Relaxed structures from a DFT study of an N vacancy near the interface of Si3N4 on GaN(1-100)

They can include metastable forms and reference structures, such as a clean host or a free molecule. Learned potentials proposed many of the starting structures, and made any amorphous part.

A periodic cell (Ga80H18N149Si50, charge -1), relaxed in HSE06:
297
Lattice="12.7344 0 0 0 10.3688 0 -0.7444 -0.0573 24.4299" pbc="T T T"
Ga 4.696 2.374 0.409
Ga 10.951 2.432 0.544
Ga 7.782 2.585 0.462
N 4.601 4.403 0.461
Ga 1.459 2.478 0.626
N 1.431 9.53 0.604
N 1.259 4.525 0.655
N 7.684 4.598 0.714
N 10.85 9.681 0.69
N 10.839 4.452 0.773
N 4.759 9.606 0.842
Ga 1.316 7.597 0.942
Ga 10.85 7.713 0.936
Ga 4.537 7.66 0.956
Ga 7.71 7.699 0.969
N 7.775 9.641 0.98
N 3.112 1.796 1.468
N 9.341 1.947 1.545
Ga 12.558 10.312 1.519
N 12.549 1.901 1.56
N 6.252 1.975 1.574
Ga 2.963 4.847 1.64
Ga 3.047 10.26 1.6
Ga 9.359 0.007 1.735
Ga 6.067 5.101 1.705
Ga 9.278 5.139 1.749
Ga 12.481 5.13 1.727
Ga 6.215 0.038 1.786
N 2.924 6.927 1.817
N 6.114 7.041 1.849
N 9.288 7.079 1.88
N 12.422 7.094 1.864
Ga 3.04 2.703 3.219
Ga 9.338 2.576 3.446
Ga 12.564 2.581 3.44
N 12.534 9.744 3.425
Ga 6.141 2.604 3.451
N 2.977 9.689 3.451
N 6.002 4.542 3.552
N 9.3 4.517 3.565
N 12.605 4.533 3.564
Ga 2.936 7.724 3.592
Ga 6.121 7.762 3.625
Ga 12.482 7.779 3.631
N 6.158 9.738 3.587
N 9.357 9.73 3.558
Ga 9.311 7.758 3.651
N 1.459 1.996 4.331
Ga 1.403 0.026 4.357
Ga 4.527 0.024 4.417
Ga 10.97 0.008 4.415
N 4.533 1.99 4.368
N 7.746 1.964 4.404
N 10.95 1.961 4.386
Ga 7.754 0.011 4.462
Ga 1.596 5.217 4.539
Ga 4.284 5.216 4.541
Ga 7.658 5.169 4.459
Ga 10.956 5.16 4.462
N 7.71 7.122 4.531
N 10.901 7.117 4.538
N 1.332 7.18 4.521
N 4.539 7.176 4.526
Ga 1.4 2.596 6.217
Ga 4.556 2.607 6.239
N 1.379 9.759 6.228
Ga 7.742 2.595 6.261
Ga 10.939 2.583 6.252
N 7.716 4.542 6.298
N 10.91 4.532 6.305
Ga 1.36 7.798 6.326
Ga 4.54 7.802 6.334
Ga 7.717 7.774 6.34
Ga 10.907 7.766 6.343
N 7.75 9.732 6.282
N 10.952 9.727 6.261
N 4.539 9.761 6.265
N 1.357 4.531 6.372
N 4.562 4.542 6.371
Ga -0.194 -0.001 7.182
Ga 2.95 0.021 7.179
Ga 6.145 0.018 7.158
Ga 9.352 -0.005 7.165
N -0.195 1.948 7.182
N 2.974 1.967 7.194
N 6.149 1.969 7.2
N 9.343 1.95 7.189
Ga 6.143 5.189 7.244
Ga 9.308 5.168 7.216
Ga 12.503 5.166 7.227
N 2.948 7.145 7.242
N 9.304 7.122 7.25
N 12.503 7.127 7.238
Ga 2.961 5.179 7.256
N 6.128 7.148 7.259
Ga -0.191 2.562 9.042
Ga 2.981 2.612 9.034
Ga 9.343 2.576 9.042
N -0.183 9.71 9.027
N 2.96 9.739 9.017
N 9.343 9.705 8.982
N 6.149 9.753 8.977
Ga 6.158 2.618 9.056
N -0.225 4.511 9.068
N 9.291 4.525 9.067
N 2.982 4.558 9.104
N 6.152 4.56 9.089
Ga 9.284 7.749 9.077
Ga -0.247 7.752 9.053
Ga 2.951 7.783 9.057
Ga 6.133 7.796 9.082
Ga 7.754 0.005 9.869
Ga 4.566 0.056 9.873
N 10.885 7.071 9.95
Ga 10.933 10.313 9.905
Ga 1.396 -0.022 9.992
N 1.416 1.932 9.996
N 10.946 1.898 9.968
N 4.554 2.014 10.012
N 7.759 1.967 9.994
Ga 10.901 5.116 9.962
Ga 1.369 5.155 9.981
Ga 4.58 5.198 10.031
N 1.347 7.118 9.96
N 7.695 7.129 10.048
N 4.536 7.152 9.994
Ga 7.713 5.176 10.052
N 7.756 9.703 11.639
N 4.615 9.798 11.648
N 10.945 9.605 11.689
Ga 1.456 2.542 11.837
Ga 10.972 2.474 11.824
N 10.894 4.416 11.767
N 1.401 4.486 11.805
Ga 10.831 7.662 11.768
Ga 1.294 7.752 11.761
Ga 4.487 7.841 11.789
Ga 7.795 2.612 11.854
Ga 4.567 2.687 11.872
N 4.611 4.634 11.899
N 7.659 4.564 11.916
Ga 7.653 7.78 11.9
N 1.434 9.709 11.859
Ga 6.225 0.061 12.549
N -0.305 6.978 12.643
Ga 9.357 10.161 12.618
N 6.174 1.982 12.65
Ga -0.241 4.974 12.719
N 2.855 7.114 12.709
Ga -0.231 10.261 12.743
Ga 3.137 -0.022 12.768
N 9.38 1.75 12.789
N -0.099 1.864 12.752
Ga 9.329 4.971 12.799
Ga 2.943 5.179 12.773
N 9.27 6.955 12.773
N 6.002 7.385 12.941
N 3.033 1.941 12.981
Ga 6.121 5.312 13.045
H 6.168 2.164 13.654
N 3.846 9.175 14.143
H 11.981 9.878 14.137
Si 2.675 7.99 14.233
N 8.968 9.207 14.203
Si -0.299 7.431 14.309
N 9.297 3.886 14.376
N -0.313 4.048 14.356
N 3.168 4.353 14.422
Si 9.279 7.551 14.448
Si 5.459 8.56 14.355
N 6.375 9.976 14.375
Si 9.582 2.198 14.508
Si -0.106 2.388 14.458
Si 2.909 2.67 14.65
N 1.062 8.451 14.624
N 6.02 5.002 14.992
N 10.881 7.519 14.976
N 11.167 1.779 15.118
Si 7.883 10.045 15.185
N 1.4 2.145 15.395
N 0.285 6.29 15.425
H 11.171 0.861 15.543
Si 4.478 4.423 15.527
N 8.422 6.323 15.49
N 8.588 1.232 15.627
N 2.882 7.148 15.688
N 4.269 2.655 15.805
N 5.578 7.58 15.754
Si 9.176 4.684 15.86
Si -0.365 4.826 15.855
Si 6.759 6.307 16.032
H 10.936 7.272 15.955
Si 1.28 7.442 16.096
H 7.326 3.518 16.476
N 10.772 4.854 16.515
N 7.704 9.04 16.54
Si 4.2 7.113 16.692
H 6.731 8.783 16.671
N 2.219 0.102 16.905
N 8.257 3.555 16.886
N 4.269 5.371 16.985
Si 1.612 1.747 17.138
H 1.573 4.855 17.12
N 0.634 4.492 17.235
Si 8.654 1.877 17.296
Si 4.416 2.236 17.47
N 0.791 8.013 17.569
H 9.907 9.774 17.595
N 6.613 6.252 17.887
Si 1.033 9.711 17.864
N 12.04 9.936 17.942
N 4.776 0.595 18.024
Si 8.53 9.461 17.951
N 2.841 2.512 18.135
Si 10.857 5.334 18.127
N 3.843 8.092 18.078
Si 3.425 9.835 18.102
N 5.622 3.281 18.23
Si 5.378 5.082 18.246
N 7.733 0.661 18.294
N 0.232 1.986 18.269
N 10.099 2.103 18.282
N 10.897 7.027 18.304
Si 12.076 8.201 18.464
Si 11.498 1.033 18.716
Si 0.365 3.686 18.725
H 2.351 6.168 18.837
Si 6.205 0.267 19.018
N 9.332 5.123 18.979
N 8.459 8.067 18.959
N 11.57 4.212 19.234
N 2.089 9.827 19.24
Si 6.857 7.498 19.272
Si 9.96 3.508 19.416
Si 9.534 6.832 19.398
Si 3.424 6.982 19.405
N 6.039 8.995 19.391
N 4.777 5.846 19.701
Si 5.798 2.755 19.901
Si 2.754 2.873 19.858
N 1.568 4.157 19.906
H 7.515 4.332 19.891
N -0.151 8.343 20.067
H 5.366 8.928 20.149
N 11.039 0.429 20.36
N 6.016 1.159 20.5
N 4.314 3.255 20.487
Si 1.482 8.893 20.513
N 6.961 3.821 20.58
N 2.813 7.796 20.805
N 9.441 2.814 20.929
N 2.112 1.794 20.995
H 12.043 3.376 20.959
N 9.978 6.875 21.013
N 6.893 7.212 20.996
Si 4.779 4.786 21.1
H 10.671 6.154 21.228
Si 11.87 9.479 21.163
H 6.918 6.25 21.289
H 2.772 1.137 21.385
Si 10.611 1.689 21.548
N -0.649 2.517 21.491
Si 1.743 4.953 21.465
N 0.694 9.734 21.796
Si 8.017 3.217 21.885
N 3.347 5.191 21.862
Si 0.927 2.288 22.125
Si 5.888 0.977 22.294
N 1.153 6.355 22.353
Si 9.784 7.808 22.396
Si 6.949 8.244 22.444
H 11.535 3.887 22.46
Si 2.612 7.412 22.501
N 10.978 9.04 22.531
N 1.192 3.882 22.641
N 8.52 9.013 22.646
N 5.591 4.856 22.654
N 5.751 9.554 22.654
N 11.432 4.83 22.84
N 7.106 2.086 22.904
N 8.445 4.577 22.874
N 2.684 9.147 23.091
N 10.134 1.307 23.187
N 4.432 1.198 23.284
Si 0.314 5.162 23.424
Si 4.078 5.262 23.415
Si 1.202 10.031 23.377
Si 9.839 10.006 23.388
N 0.937 1.333 23.519
Si 6.991 5.315 23.532
Si 4.191 9.863 23.527
Si 9.951 5.137 23.598
N 6.898 7.013 23.649
N 9.894 6.801 23.739
N 3.731 6.888 23.68
H 0.008 6.753 24.104
H 6.973 9.835 24.425

A periodic cell (Ga80H18N149Si50, charge +2, net moment 1 μB), relaxed in HSE06:
297
Lattice="12.7344 0 0 0 10.3688 0 -0.7444 -0.0573 24.4299" pbc="T T T"
H 7.709 9.902 -0.001
Ga 4.695 2.409 0.443
Ga 7.791 2.589 0.448
Ga 10.938 2.436 0.522
N 4.571 4.458 0.513
N 1.437 9.612 0.625
Ga 1.459 2.52 0.658
N 1.293 4.567 0.692
N 7.691 4.604 0.703
N 10.848 9.691 0.695
N 10.834 4.457 0.754
Ga 1.273 7.694 0.91
Ga 10.834 7.727 0.928
Ga 4.565 7.758 0.932
N 4.73 9.695 0.86
Ga 7.721 7.711 0.966
N 7.769 9.648 0.984
Ga 2.968 5.165 1.418
N 9.34 1.947 1.543
Ga 12.539 10.334 1.517
N 12.545 1.92 1.555
N 3.096 1.961 1.613
N 6.254 1.987 1.579
Ga 3.032 10.346 1.64
Ga 9.356 0.009 1.735
Ga 6.111 5.13 1.683
Ga 9.281 5.135 1.736
Ga 12.442 5.151 1.687
Ga 6.224 0.05 1.794
N 2.916 7.06 1.766
N 6.103 7.061 1.84
N 12.419 7.103 1.846
N 9.287 7.072 1.88
Ga 9.339 2.549 3.44
Ga 12.519 2.535 3.428
Ga 6.186 2.563 3.448
N 12.532 9.721 3.425
Ga 3.03 2.568 3.454
N 6.103 4.503 3.507
N 9.303 4.491 3.547
N 12.511 4.491 3.51
N 2.977 9.694 3.472
Ga 2.938 7.733 3.573
Ga 6.129 7.744 3.619
Ga 9.311 7.749 3.647
Ga 12.473 7.762 3.615
N 6.161 9.709 3.59
N 9.357 9.712 3.554
N 4.588 1.942 4.411
N 7.759 1.929 4.409
N 10.941 1.926 4.39
N 1.411 1.954 4.366
Ga 4.531 5.137 4.448
Ga 1.379 10.348 4.38
Ga 4.551 10.343 4.441
Ga 10.962 10.344 4.424
Ga 7.715 5.15 4.464
Ga 10.902 5.141 4.463
Ga 1.327 5.15 4.455
N 1.357 7.088 4.482
N 4.511 7.082 4.491
N 7.709 7.098 4.527
N 10.906 7.094 4.532
Ga 7.763 10.347 4.471
Ga 1.387 2.548 6.247
N 1.375 9.7 6.224
Ga 10.935 2.546 6.257
Ga 4.572 2.557 6.273
Ga 7.75 2.556 6.268
N 1.381 4.503 6.267
N 4.541 4.509 6.275
N 7.719 4.504 6.289
N 10.913 4.497 6.293
Ga 1.362 7.742 6.313
Ga 4.536 7.742 6.322
Ga 7.721 7.742 6.34
Ga 10.906 7.735 6.343
N 4.543 9.699 6.266
N 7.753 9.696 6.285
N 10.954 9.693 6.262
N -0.197 1.912 7.187
N 2.973 1.925 7.189
N 6.156 1.929 7.208
N 9.346 1.915 7.193
Ga 9.31 5.131 7.223
Ga 12.506 5.132 7.208
Ga 2.964 5.151 7.218
Ga 6.141 5.151 7.223
N 2.946 7.102 7.225
N 6.123 7.103 7.239
N 9.306 7.085 7.241
N 12.51 7.086 7.221
Ga -0.196 10.326 7.189
Ga 2.95 10.338 7.178
Ga 6.15 10.342 7.163
Ga 9.355 10.33 7.169
Ga 9.346 2.541 9.047
Ga 2.98 2.573 9.039
N -0.211 4.479 9.036
Ga -0.243 7.719 9.046
Ga 2.947 7.747 9.05
N -0.18 9.675 9.027
N 2.958 9.702 9.009
N 6.151 9.711 8.976
N 9.35 9.669 8.981
Ga -0.191 2.527 9.05
Ga 6.161 2.576 9.065
N 2.98 4.522 9.056
N 6.14 4.52 9.057
N 9.293 4.488 9.062
Ga 9.287 7.714 9.069
Ga 6.126 7.755 9.068
Ga 4.564 0.021 9.865
Ga 10.908 5.086 9.949
N 10.888 7.041 9.94
Ga 7.76 10.336 9.857
Ga 10.938 10.284 9.904
N 1.417 1.904 9.996
N 7.761 1.928 9.998
N 10.948 1.869 9.972
N 4.554 1.978 10.01
Ga 1.376 5.127 9.966
Ga 7.707 5.134 10.033
Ga 4.574 5.16 10.014
N 1.347 7.088 9.954
N 4.531 7.113 9.979
N 7.693 7.087 10.026
Ga 1.399 10.319 9.992
N 7.767 9.658 11.632
N 4.615 9.761 11.639
N 10.948 9.583 11.696
Ga 1.461 2.527 11.838
Ga 10.984 2.46 11.824
N 10.902 4.4 11.758
N 1.404 4.473 11.79
Ga 10.83 7.641 11.755
Ga 1.293 7.734 11.757
Ga 4.474 7.805 11.773
Ga 7.791 2.581 11.855
Ga 4.561 2.656 11.874
N 7.654 4.53 11.901
N 4.607 4.603 11.882
Ga 7.639 7.729 11.865
N 1.438 9.69 11.856
Ga 6.226 0.031 12.505
N -0.32 6.976 12.649
Ga 9.36 10.164 12.576
N 6.172 1.942 12.654
Ga -0.234 4.972 12.715
N 2.852 7.102 12.71
Ga -0.215 10.265 12.743
N 9.383 1.729 12.795
N -0.095 1.867 12.757
Ga 9.326 4.926 12.78
Ga 2.944 5.162 12.767
N 9.264 6.921 12.772
Ga 3.142 10.324 12.767
N 6 7.34 12.92
N 3.035 1.916 12.981
Ga 6.115 5.265 13.039
H 6.165 2.13 13.656
N 3.882 9.149 14.144
H 11.986 9.908 14.137
Si 2.68 7.982 14.236
N 8.893 9.171 14.191
Si -0.317 7.5 14.292
Si 5.472 8.475 14.324
N 6.469 9.865 14.311
N 9.291 3.869 14.375
N -0.297 4.069 14.359
N 3.172 4.339 14.413
Si 9.241 7.461 14.439
Si 9.596 2.188 14.513
Si -0.095 2.404 14.466
N 1.07 8.47 14.617
Si 2.911 2.657 14.651
N 10.836 7.751 14.94
N 6.02 4.975 14.987
N 11.177 1.79 15.124
Si 7.875 10.067 15.26
N 1.401 2.153 15.397
N 0.171 6.363 15.443
Si 4.475 4.409 15.526
N 8.411 6.299 15.49
H 11.199 0.896 15.597
N 8.615 1.211 15.647
N 2.852 7.122 15.687
N 4.273 2.643 15.804
N 5.577 7.553 15.751
Si 9.171 4.654 15.868
Si -0.386 4.853 15.853
Si 6.741 6.268 16.041
H 10.897 7.737 15.955
Si 1.253 7.457 16.097
H 7.309 3.501 16.489
N 10.756 4.855 16.515
N 7.702 9.049 16.58
Si 4.18 7.105 16.689
H 6.752 8.701 16.669
N 2.22 0.113 16.899
N 8.244 3.538 16.888
N 4.267 5.365 16.981
Si 1.615 1.759 17.141
H 1.574 4.882 17.103
N 0.629 4.533 17.225
Si 8.657 1.879 17.334
Si 4.416 2.241 17.474
N 0.792 8.031 17.577
H 9.899 9.78 17.641
N 6.614 6.243 17.885
Si 1.034 9.729 17.865
N 12.04 9.954 17.948
N 4.778 0.602 18.026
Si 8.522 9.468 18.002
N 2.843 2.529 18.135
Si 10.854 5.354 18.124
N 3.837 8.1 18.065
Si 3.425 9.846 18.097
N 5.62 3.287 18.235
Si 5.373 5.084 18.248
N 7.729 0.671 18.321
N 0.235 2.011 18.264
N 10.103 2.118 18.292
N 10.895 7.049 18.308
Si 12.081 8.217 18.484
Si 11.507 1.055 18.719
Si 0.367 3.715 18.713
H 2.35 6.184 18.863
Si 6.191 0.274 19.034
N 9.33 5.136 18.977
N 8.44 8.065 18.98
N 11.574 4.231 19.234
N 2.092 9.855 19.24
Si 6.835 7.496 19.286
Si 9.967 3.53 19.421
Si 9.531 6.841 19.402
Si 3.427 7.008 19.407
N 6.024 9.001 19.407
N 4.79 5.876 19.7
Si 5.789 2.772 19.907
Si 2.754 2.896 19.854
N 1.565 4.178 19.908
H 7.506 4.348 19.893
N -0.143 8.374 20.086
H 5.343 8.935 20.159
N 11.054 0.467 20.369
N 6.002 1.177 20.512
N 4.309 3.287 20.492
Si 1.487 8.935 20.52
N 6.953 3.843 20.588
N 2.826 7.84 20.808
N 9.453 2.837 20.938
N 2.114 1.821 20.997
H 12.082 3.343 20.952
N 9.979 6.887 21.016
N 6.877 7.227 21.015
Si 4.791 4.813 21.099
H 10.693 6.186 21.221
Si 11.876 9.513 21.174
H 6.994 6.269 21.305
H 2.767 1.142 21.359
Si 1.755 4.985 21.451
Si 10.621 1.713 21.563
N -0.635 2.54 21.57
N 0.699 9.786 21.812
Si 8.021 3.235 21.879
N 3.357 5.247 21.858
Si 0.964 2.321 22.152
Si 5.887 1.011 22.3
N 1.155 6.389 22.344
Si 9.782 7.828 22.391
Si 6.939 8.268 22.449
H 11.566 3.898 22.473
Si 2.62 7.44 22.491
N 10.977 9.062 22.534
N 1.229 3.923 22.659
N 5.581 4.853 22.68
N 8.514 9.03 22.656
N 5.743 9.59 22.677
N 7.115 2.106 22.908
N 8.446 4.601 22.864
N 11.45 4.842 22.866
N 2.691 9.172 23.109
N 10.136 1.322 23.2
N 4.428 1.253 23.305
Si 0.325 5.199 23.4
Si 4.08 5.298 23.411
Si 9.832 10.021 23.387
Si 1.226 10.077 23.383
Si 6.995 5.334 23.526
Si 4.184 9.92 23.528
N 1.044 1.389 23.567
Si 9.95 5.157 23.58
N 9.892 6.819 23.736
N 3.714 6.911 23.699
N 6.887 7.029 23.653
H 0.03 6.813 24.081

A periodic cell (Ga80H18N149Si50, charge -2, net moment 1 μB), relaxed in HSE06:
297
Lattice="12.7344 0 0 0 10.3688 0 -0.7444 -0.0573 24.4299" pbc="T T T"
Ga 4.696 2.38 0.414
N 4.636 4.386 0.417
Ga 7.782 2.591 0.466
Ga 10.958 2.436 0.555
N 1.42 9.544 0.597
Ga 1.482 2.503 0.654
N 1.292 4.543 0.678
N 7.688 4.603 0.701
N 10.847 9.679 0.688
N 10.843 4.449 0.767
N 4.763 9.612 0.839
Ga 1.304 7.611 0.937
Ga 10.849 7.709 0.941
Ga 4.535 7.665 0.954
Ga 7.708 7.695 0.971
N 7.777 9.637 0.979
N 3.123 1.796 1.482
N 9.342 1.945 1.544
Ga 12.557 10.315 1.522
N 12.552 1.901 1.564
N 6.258 1.97 1.569
Ga 3.045 10.264 1.61
Ga 9.358 0.006 1.736
Ga 3.044 4.88 1.728
Ga 6.053 5.094 1.707
Ga 9.28 5.132 1.749
Ga 12.495 5.119 1.734
Ga 6.217 0.038 1.786
N 2.91 6.982 1.794
N 6.114 7.041 1.846
N 9.287 7.074 1.88
N 12.417 7.086 1.86
Ga 2.972 2.727 3.252
Ga 6.137 2.599 3.45
N 12.519 9.718 3.421
Ga 9.332 2.57 3.451
Ga 12.556 2.57 3.451
N 6.075 4.525 3.548
N 2.965 9.685 3.458
N 9.306 4.508 3.562
N 12.559 4.514 3.564
Ga 2.932 7.714 3.589
Ga 6.121 7.764 3.622
Ga 12.484 7.753 3.632
N 6.154 9.741 3.587
N 9.352 9.723 3.557
Ga 9.31 7.753 3.651
Ga 1.381 -0.008 4.369
Ga 4.514 0.026 4.413
Ga 10.967 -0.005 4.414
N 1.405 1.934 4.372
N 10.934 1.944 4.394
N 4.52 1.991 4.363
N 7.743 1.951 4.409
Ga 4.294 5.221 4.425
Ga 7.75 0.005 4.462
Ga 1.603 5.137 4.509
Ga 10.946 5.148 4.462
Ga 7.677 5.161 4.457
N 1.33 7.143 4.518
N 7.712 7.12 4.532
N 10.895 7.106 4.542
N 4.545 7.197 4.524
Ga 1.385 2.58 6.222
Ga 4.545 2.613 6.22
N 1.372 9.726 6.244
Ga 7.736 2.591 6.258
Ga 10.932 2.571 6.253
N 4.557 4.547 6.325
N 7.719 4.537 6.304
N 10.902 4.52 6.313
Ga 1.357 7.765 6.316
Ga 4.537 7.797 6.325
Ga 7.712 7.768 6.337
Ga 10.903 7.755 6.342
N 7.744 9.726 6.287
N 10.945 9.716 6.266
N 4.534 9.76 6.268
N 1.346 4.513 6.386
Ga -0.198 -0.015 7.182
Ga 2.944 0.012 7.175
Ga 6.137 0.018 7.153
Ga 9.347 -0.011 7.164
N -0.209 1.933 7.198
N 9.335 1.943 7.196
N 2.969 1.958 7.195
N 6.141 1.968 7.199
Ga 2.965 5.168 7.224
Ga 6.128 5.182 7.22
Ga 9.304 5.161 7.219
Ga 12.498 5.153 7.226
N 2.95 7.134 7.242
N 12.495 7.113 7.242
N 6.125 7.143 7.26
N 9.299 7.116 7.255
Ga -0.199 2.556 9.044
Ga 2.977 2.609 9.025
Ga 6.151 2.617 9.046
Ga 9.337 2.572 9.041
Ga -0.25 7.745 9.05
Ga 2.947 7.775 9.048
N -0.189 9.702 9.035
N 2.956 9.733 9.021
N 6.145 9.75 8.977
N 9.338 9.701 8.988
N -0.232 4.505 9.077
N 9.286 4.521 9.075
N 2.982 4.554 9.093
N 6.146 4.558 9.08
Ga 9.28 7.745 9.075
Ga 6.129 7.791 9.074
Ga 7.748 0.003 9.867
Ga 4.561 0.054 9.868
Ga 10.929 10.309 9.906
N 1.413 1.928 9.998
N 10.938 1.894 9.976
N 4.549 2.011 10.012
N 7.752 1.965 9.996
Ga 1.369 5.149 9.97
Ga 10.896 5.113 9.964
Ga 4.575 5.194 10.02
Ga 7.705 5.173 10.044
N 1.344 7.112 9.96
N 4.532 7.149 9.994
N 7.69 7.127 10.05
N 10.881 7.068 9.954
Ga 1.393 10.342 9.988
N 7.753 9.703 11.641
N 4.612 9.798 11.648
N 10.942 9.604 11.695
Ga 1.453 2.541 11.833
Ga 10.966 2.474 11.825
N 10.89 4.416 11.773
N 1.399 4.485 11.802
Ga 1.293 7.75 11.756
Ga 10.828 7.661 11.768
Ga 4.484 7.84 11.783
Ga 7.789 2.611 11.85
Ga 4.563 2.686 11.865
N 4.608 4.634 11.895
N 7.654 4.564 11.916
Ga 7.649 7.779 11.895
N 1.431 9.707 11.862
Ga 6.222 0.063 12.547
N -0.306 6.977 12.645
Ga 9.353 10.161 12.618
N 6.169 1.983 12.651
Ga -0.242 4.973 12.715
N 2.853 7.115 12.71
Ga -0.233 10.261 12.743
Ga 3.133 -0.023 12.765
N 9.374 1.749 12.792
N -0.101 1.865 12.754
Ga 9.324 4.971 12.797
Ga 2.941 5.178 12.767
N 9.267 6.955 12.775
N 5.999 7.387 12.94
N 3.03 1.941 12.982
Ga 6.117 5.311 13.04
H 6.162 2.165 13.654
N 3.843 9.177 14.144
H 11.984 9.885 14.142
Si 2.673 7.991 14.231
N 8.966 9.209 14.207
Si -0.3 7.43 14.309
N 9.295 3.888 14.378
N -0.312 4.051 14.357
N 3.166 4.356 14.42
Si 9.277 7.552 14.447
Si 5.456 8.56 14.351
N 6.373 9.977 14.374
Si 9.578 2.2 14.509
Si -0.107 2.391 14.458
Si 2.906 2.672 14.648
N 1.06 8.452 14.626
N 6.018 5.003 14.989
N 10.88 7.521 14.975
N 11.165 1.783 15.12
Si 7.879 10.046 15.187
N 1.398 2.148 15.396
N 0.284 6.292 15.43
H 11.169 0.865 15.544
Si 4.476 4.426 15.524
N 8.421 6.325 15.49
N 8.587 1.233 15.629
N 2.88 7.149 15.688
N 4.267 2.659 15.803
N 5.576 7.581 15.751
Si 9.177 4.686 15.86
Si -0.364 4.827 15.856
Si 6.758 6.309 16.029
H 10.934 7.279 15.956
Si 1.28 7.446 16.097
H 7.327 3.521 16.486
N 10.773 4.859 16.514
N 7.699 9.043 16.542
Si 4.199 7.116 16.691
H 6.727 8.784 16.673
N 2.218 0.105 16.904
N 8.261 3.557 16.889
N 4.267 5.374 16.983
Si 1.613 1.751 17.141
H 1.575 4.855 17.119
N 0.636 4.491 17.235
Si 8.659 1.879 17.3
Si 4.416 2.241 17.468
N 0.795 8.016 17.571
H 9.906 9.774 17.592
N 6.615 6.253 17.879
Si 1.036 9.715 17.868
N 12.043 9.939 17.945
N 4.779 0.598 18.016
Si 8.529 9.462 17.952
N 2.842 2.516 18.136
Si 10.858 5.339 18.127
N 3.841 8.097 18.074
Si 3.427 9.84 18.101
N 5.626 3.285 18.219
Si 5.381 5.085 18.241
N 7.736 0.664 18.294
N 0.236 1.988 18.273
N 10.104 2.105 18.283
N 10.901 7.032 18.306
Si 12.082 8.204 18.472
Si 11.502 1.035 18.723
Si 0.369 3.689 18.73
H 2.357 6.174 18.843
Si 6.205 0.271 19.015
N 9.335 5.127 18.979
N 8.46 8.068 18.958
N 11.574 4.218 19.231
N 2.093 9.836 19.24
Si 6.858 7.498 19.273
Si 9.968 3.511 19.42
Si 9.537 6.835 19.404
Si 3.428 6.992 19.409
N 6.039 8.998 19.38
N 4.787 5.859 19.693
Si 5.81 2.759 19.894
Si 2.758 2.882 19.862
N 1.571 4.165 19.905
H 7.535 4.331 19.88
N -0.14 8.35 20.072
H 5.388 8.936 20.159
N 11.042 0.428 20.36
N 6.014 1.16 20.493
N 4.324 3.264 20.471
Si 1.492 8.909 20.524
N 6.983 3.811 20.563
N 2.823 7.809 20.807
N 9.455 2.817 20.93
N 2.135 1.809 21.013
H 12.049 3.396 20.987
N 9.993 6.883 21.012
N 6.903 7.22 20.994
Si 4.78 4.793 21.089
H 10.686 6.162 21.23
Si 11.876 9.482 21.169
H 6.821 6.265 21.3
H 2.828 1.212 21.445
N -0.632 2.514 21.476
Si 1.744 4.964 21.473
Si 10.624 1.692 21.552
N 0.697 9.754 21.799
Si 8.026 3.219 21.883
N 3.352 5.19 21.852
Si 0.938 2.3 22.136
Si 5.89 0.981 22.294
N 1.165 6.368 22.36
Si 9.789 7.809 22.399
Si 6.957 8.25 22.447
H 11.55 3.893 22.482
Si 2.619 7.425 22.509
N 10.985 9.04 22.534
N 1.19 3.897 22.643
N 5.611 4.88 22.62
N 8.527 9.018 22.637
N 5.757 9.558 22.65
N 11.446 4.839 22.846
N 7.11 2.09 22.896
N 8.457 4.581 22.863
N 2.684 9.156 23.092
N 10.142 1.308 23.184
N 4.432 1.202 23.274
Si 4.095 5.264 23.402
Si 1.203 10.05 23.385
Si 9.845 10.009 23.39
N 0.947 1.353 23.53
Si 0.329 5.177 23.452
Si 7.003 5.32 23.525
Si 4.194 9.868 23.53
Si 9.96 5.137 23.599
N 6.908 7.017 23.645
N 9.893 6.802 23.739
N 3.753 6.894 23.669
H -0.014 6.748 24.105
H 6.975 9.836 24.426
